Computed values

- CaMnSi2O6 (space group C2/c): r²SCAN+U thermal expansion at 300 K (a) 5.5 ppm/K, thermal expansion at 300 K (b) 17.4 ppm/K, thermal expansion at 300 K (c) 4.9 ppm/K